DFT results

formula, case, theory, remark, result
"Sb–Pb pair (neutral atoms, isolated)", "lowest electronic state found, relative to the separate atoms", scalar-relativistic CCSD(T), "not checked against measurements; lacks spin-orbit coupling, which matters here", interaction energy (1.2 Å apart) 151.2 eV; interaction energy (1.3 Å apart) 97.94 eV; interaction energy (1.4 Å apart) 63.87 eV; interaction energy (1.5 Å apart) 41.72 eV; interaction energy (1.6 Å apart) 27.08 eV; interaction energy (1.8 Å apart) 10.64 eV
"Mn–Nb pair (neutral atoms, isolated)", "lowest electronic state found, relative to the separate atoms", scalar-relativistic r2SCAN, not checked against measurements, interaction energy (1.2 Å apart) 29.20 eV; interaction energy (1.3 Å apart) 14.88 eV; interaction energy (1.4 Å apart) 6.560 eV; interaction energy (1.5 Å apart) 2.009 eV; interaction energy (1.6 Å apart) -0.257 eV; interaction energy (1.8 Å apart) -1.825 eV
"Y–Rh pair (neutral atoms, isolated)", "lowest electronic state found, relative to the separate atoms", scalar-relativistic MP2, "not checked against measurements; less sure, as one determinant describes the pair poorly; far from CCSD(T), as second order isn't enough", interaction energy (1.5 Å apart) 8.435 eV; interaction energy (1.6 Å apart) 1.709 eV
an isolated pair of neutral Rb and Bi atoms, "lowest electronic state found, relative to the separate atoms", scalar-relativistic MP2, not checked against measurements, interaction energy (1 Å apart) 290.0 eV
an isolated pair of neutral C and Kr atoms, "lowest electronic state found, relative to the separate atoms", scalar-relativistic ωB97M-V, not checked against measurements, interaction energy (0.4 Å apart) 910.9 eV; interaction energy (0.45 Å apart) 659.4 eV; interaction energy (0.5 Å apart) 489.4 eV; interaction energy (0.6 Å apart) 288.9 eV; interaction energy (0.7 Å apart) 181.0 eV; interaction energy (0.8 Å apart) 114.8 eV
"Na–Ca pair (neutral atoms, isolated)", "lowest electronic state found, relative to the separate atoms", scalar-relativistic LDA, not checked against measurements, interaction energy (0.9 Å apart) 85.41 eV; interaction energy (1 Å apart) 60.27 eV; interaction energy (1.1 Å apart) 42.21 eV; interaction energy (1.2 Å apart) 29.25 eV; interaction energy (1.3 Å apart) 20.23 eV; interaction energy (1.4 Å apart) 14.16 eV
"V–Pt pair (neutral atoms, isolated)", "lowest electronic state found, relative to the separate atoms", scalar-relativistic PBE0, not checked against measurements, interaction energy (0.7 Å apart) 706.7 eV; interaction energy (0.8 Å apart) 403.5 eV; interaction energy (0.9 Å apart) 237.4 eV
"P–Cu pair (neutral atoms, isolated)", "lowest electronic state found, relative to the separate atoms", scalar-relativistic CCSD(T), not checked against measurements, interaction energy (0.2 Å apart) 8292.5 eV; interaction energy (0.25 Å apart) 5198.5 eV; interaction energy (0.3 Å apart) 3398.0 eV; interaction energy (0.35 Å apart) 2290.6 eV; interaction energy (0.4 Å apart) 1586.4 eV; interaction energy (0.45 Å apart) 1135.3 eV
"Fe–Mo pair (neutral atoms, isolated)", "lowest electronic state found, relative to the separate atoms", scalar-relativistic r2SCAN, not checked against measurements, interaction energy (1.2 Å apart) 31.92 eV; interaction energy (1.3 Å apart) 17.11 eV; interaction energy (1.4 Å apart) 8.520 eV; interaction energy (1.5 Å apart) 3.765 eV; interaction energy (1.6 Å apart) 1.322 eV; interaction energy (1.8 Å apart) -0.234 eV
"V–Rh pair (neutral atoms, isolated)", "lowest electronic state found, relative to the separate atoms", scalar-relativistic MP2, "not checked against measurements; less sure, as one determinant describes the pair poorly", interaction energy (0.6 Å apart) 970.6 eV
an isolated pair of neutral He and Pt atoms, "lowest electronic state found, relative to the separate atoms", scalar-relativistic MP2, "not checked against measurements; lacks spin-orbit coupling, which matters here", interaction energy (2 Å apart) 0.337 eV; interaction energy (2.2 Å apart) 0.195 eV; interaction energy (2.4 Å apart) 0.109 eV; interaction energy (2.6 Å apart) 0.057 eV
"N–Pd pair (neutral atoms, isolated)", "lowest electronic state found, relative to the separate atoms", scalar-relativistic r2SCAN, not checked against measurements, interaction energy (1.6 Å apart) -2.125 eV
"Rh–In pair (neutral atoms, isolated)", "lowest electronic state found, relative to the separate atoms", scalar-relativistic ωB97M-V, not checked against measurements, interaction energy (1.4 Å apart) 42.75 eV; interaction energy (1.5 Å apart) 26.72 eV; interaction energy (1.6 Å apart) 16.13 eV; interaction energy (1.8 Å apart) 4.739 eV; interaction energy (2 Å apart) 0.119 eV; interaction energy (2.2 Å apart) -1.568 eV
"Ar–Cd pair (neutral atoms, isolated)", "lowest electronic state found, relative to the separate atoms", scalar-relativistic PBE0, not checked against measurements, interaction energy (1.3 Å apart) 42.00 eV; interaction energy (1.4 Å apart) 29.15 eV; interaction energy (1.5 Å apart) 20.32 eV; interaction energy (1.6 Å apart) 14.24 eV; interaction energy (1.8 Å apart) 7.185 eV; interaction energy (2 Å apart) 3.780 eV
"Li–Kr pair (neutral atoms, isolated)", "lowest electronic state found, relative to the separate atoms", scalar-relativistic PBE0, not checked against measurements, interaction energy (2.4 Å apart) 0.259 eV; interaction energy (2.6 Å apart) 0.168 eV; interaction energy (2.8 Å apart) 0.117 eV; interaction energy (3 Å apart) 0.083 eV; interaction energy (3.25 Å apart) 0.053 eV
an isolated pair of neutral Sn and Pt atoms, "lowest electronic state found, relative to the separate atoms", scalar-relativistic LDA, not checked against measurements, interaction energy (0.4 Å apart) 8463.2 eV; interaction energy (0.45 Å apart) 5886.3 eV; interaction energy (0.5 Å apart) 4232.8 eV; interaction energy (0.6 Å apart) 2345.3 eV; interaction energy (0.7 Å apart) 1347.0 eV; interaction energy (0.8 Å apart) 794.4 eV
"H–Li pair (neutral atoms, isolated)", "lowest electronic state found, relative to the separate atoms", scalar-relativistic CCSD(T), not checked against measurements, interaction energy (1.1 Å apart) -1.004 eV; interaction energy (1.2 Å apart) -1.687 eV
"Ti–As pair (neutral atoms, isolated)", "lowest electronic state found, relative to the separate atoms", scalar-relativistic Hartree-Fock, not checked against measurements, interaction energy (0.25 Å apart) 7877.4 eV; interaction energy (0.3 Å apart) 5122.5 eV; interaction energy (0.35 Å apart) 3527.6 eV; interaction energy (0.4 Å apart) 2518.5 eV; interaction energy (0.45 Å apart) 1756.7 eV; interaction energy (0.5 Å apart) 1253.1 eV
an isolated pair of neutral Cl and Ag atoms, "lowest electronic state found, relative to the separate atoms", scalar-relativistic MP2, not checked against measurements, interaction energy (0.3 Å apart) 5661.5 eV; interaction energy (0.35 Å apart) 3906.8 eV; interaction energy (0.4 Å apart) 2724.2 eV; interaction energy (0.45 Å apart) 1957.9 eV; interaction energy (0.5 Å apart) 1446.2 eV; interaction energy (0.6 Å apart) 840.9 eV
an isolated pair of neutral H and Co atoms, "lowest electronic state found, relative to the separate atoms", scalar-relativistic MP2, not checked against measurements, interaction energy (0.6 Å apart) 31.18 eV; interaction energy (0.7 Å apart) 16.84 eV; interaction energy (0.8 Å apart) 9.056 eV; interaction energy (0.9 Å apart) 4.524 eV; interaction energy (1 Å apart) 1.597 eV; interaction energy (1.2 Å apart) -1.383 eV
"S–Te pair (neutral atoms, isolated)", "lowest electronic state found, relative to the separate atoms", scalar-relativistic CCSD(T), not checked against measurements, interaction energy (1.6 Å apart) 8.910 eV; interaction energy (1.8 Å apart) 0.665 eV; interaction energy (2 Å apart) -2.515 eV; interaction energy (2.2 Å apart) -3.339 eV
"Na–Tc pair (neutral atoms, isolated)", "lowest electronic state found, relative to the separate atoms", scalar-relativistic CCSD(T), not checked against measurements, interaction energy (0.6 Å apart) 517.3 eV; interaction energy (0.7 Å apart) 303.5 eV; interaction energy (0.9 Å apart) 126.0 eV; interaction energy (1 Å apart) 83.71 eV; interaction energy (1.1 Å apart) 55.70 eV; interaction energy (1.2 Å apart) 37.21 eV
"Sc–Rh pair (neutral atoms, isolated)", "lowest electronic state found, relative to the separate atoms", scalar-relativistic PBE0, not checked against measurements, interaction energy (0.6 Å apart) 928.2 eV; interaction energy (0.7 Å apart) 528.6 eV; interaction energy (0.8 Å apart) 299.5 eV; interaction energy (0.9 Å apart) 173.9 eV; interaction energy (1 Å apart) 102.9 eV; interaction energy (1.1 Å apart) 60.81 eV
"Zr–La pair (neutral atoms, isolated)", "lowest electronic state found, relative to the separate atoms", scalar-relativistic PBE0, not checked against measurements, interaction energy (0.8 Å apart) 627.8 eV; interaction energy (0.9 Å apart) 400.0 eV; interaction energy (1 Å apart) 263.0 eV; interaction energy (1.1 Å apart) 174.4 eV; interaction energy (1.2 Å apart) 115.6 eV; interaction energy (1.3 Å apart) 76.55 eV
"O–Ti pair (neutral atoms, isolated)", "lowest electronic state found, relative to the separate atoms", scalar-relativistic LDA, not checked against measurements, interaction energy (0.125 Å apart) 8859.5 eV; interaction energy (0.15 Å apart) 6486.6 eV; interaction energy (0.2 Å apart) 3755.7 eV; interaction energy (0.25 Å apart) 2333.8 eV; interaction energy (0.3 Å apart) 1541.6 eV; interaction energy (0.35 Å apart) 1074.6 eV
"Rb–Os pair (neutral atoms, isolated)", "lowest electronic state found, relative to the separate atoms", scalar-relativistic Hartree-Fock, "not checked against measurements; lacks spin-orbit coupling, which matters here", interaction energy (1.8 Å apart) 9.867 eV; interaction energy (2 Å apart) 5.243 eV; interaction energy (2.2 Å apart) 2.997 eV; interaction energy (2.4 Å apart) 1.790 eV; interaction energy (2.6 Å apart) 1.085 eV
"He–Ta pair (neutral atoms, isolated)", "lowest electronic state found, relative to the separate atoms", scalar-relativistic MP2, not checked against measurements, interaction energy (0.35 Å apart) 662.3 eV; interaction energy (0.4 Å apart) 468.0 eV; interaction energy (0.45 Å apart) 337.4 eV; interaction energy (0.5 Å apart) 247.2 eV
"Ge–Ta pair (neutral atoms, isolated)", "lowest electronic state found, relative to the separate atoms", scalar-relativistic LDA, "not checked against measurements; lacks spin-orbit coupling, which matters here", interaction energy (1 Å apart) 172.7 eV; interaction energy (1.1 Å apart) 107.7 eV; interaction energy (1.2 Å apart) 67.44 eV; interaction energy (1.3 Å apart) 42.21 eV; interaction energy (1.4 Å apart) 26.24 eV; interaction energy (1.5 Å apart) 15.91 eV
"Cu–Tc pair (neutral atoms, isolated)", "lowest electronic state found, relative to the separate atoms", scalar-relativistic CCSD(T), "not checked against measurements; less sure, as one determinant describes the pair poorly", interaction energy (0.9 Å apart) 194.2 eV; interaction energy (1 Å apart) 119.9 eV; interaction energy (1.1 Å apart) 74.85 eV; interaction energy (1.2 Å apart) 46.99 eV; interaction energy (1.5 Å apart) 12.03 eV
an isolated pair of neutral He and S atoms, "lowest electronic state found, relative to the separate atoms", scalar-relativistic PBE0, not checked against measurements, interaction energy (2 Å apart) 0.529 eV; interaction energy (2.2 Å apart) 0.261 eV; interaction energy (2.4 Å apart) 0.124 eV; interaction energy (2.6 Å apart) 0.056 eV; interaction energy (2.8 Å apart) 0.023 eV
"Co–Ni pair (neutral atoms, isolated)", "lowest electronic state found, relative to the separate atoms", scalar-relativistic CCSD(T), not checked against measurements, interaction energy (1.5 Å apart) 4.304 eV; interaction energy (1.8 Å apart) -0.294 eV; interaction energy (2 Å apart) -1.059 eV
"Na–Br pair (neutral atoms, isolated)", "lowest electronic state found, relative to the separate atoms", scalar-relativistic Hartree-Fock, not checked against measurements, interaction energy (0.5 Å apart) 798.2 eV; interaction energy (0.6 Å apart) 470.3 eV; interaction energy (0.7 Å apart) 276.3 eV; interaction energy (0.8 Å apart) 165.1 eV; interaction energy (0.9 Å apart) 102.8 eV; interaction energy (1 Å apart) 67.05 eV